First-principles data

Crystal & Case & Functional & Remark & Result \\
\hline
the gas-phase protolysis Ta(CH3)3(OH)Cl + H2O → Ta(CH3)3(OH)2 + HCl & - & PBE0-D3(BJ)//ωB97X-D3(BJ) & the same calculation in ωB97M-V missed its lab check on activation energies & ΔH‡(298 K) relative to separated reactants on the singlet surface 26.8 kJ mol⁻¹ \\
amorphous In-Zn-O with In:Zn = 1:5 & O atom (bonded to 4 Zn; 2.61 Å from the defect) at an O vacancy with one H 2.3 Å away (charge -1; as H on metal; the missing O was bonded to 1 In and 4 Zn; the metals nearest to the vacant site are Zn at 1.5 Å, Zn at 1.7 Å, Zn at 2.0 Å, Zn at 2.4 Å and In at 2.4 Å) & r²SCAN & such values missed their lab check; a learned potential made the glass; it may ionize in a larger cell; metals trap two of the electrons, and in HSE06 such forms are almost never as stable as charge +1 & nuclear quadrupole coupling constant C_Q of ¹⁷O -2.87 MHz; EFG asymmetry parameter η 0.27 \\
slab of Si(110) whose top-layer atoms are each capped with one H & etch step (*Si)(*SiH)2Si• + CH2F2(g) → (*Si)(*SiH)2SiF + CH2F(g) (the dangling bond taking F from CH2F2), periodic slab with a lateral area of 1.25 nm² & r2SCAN+rVV10 & - & outward dipole moment of the cell at the TS relative to the unreacted surface 0.24 e Å; Hirshfeld charge on the reacting Si atom at the transition state 0.08 e; Hirshfeld charge on the reacting C atom at the transition state 0.12 e; Hirshfeld charge on the reacting F atom at the transition state -0.14 e; Δμ$_⊥$ per cell (outward positive, post-step minus pre-step surface, any gas product gone) -0.09 e Å \\
Y_i in a-SiOCN:H (11% H) & q = +1, midgap Fermi level, mean over the most stable site in each supercell & DD-PBE0 on r2SCAN geometries & not checked against measurements; the glass is a bond-switching model & solution energy relative to a free Y atom -5.36 eV \\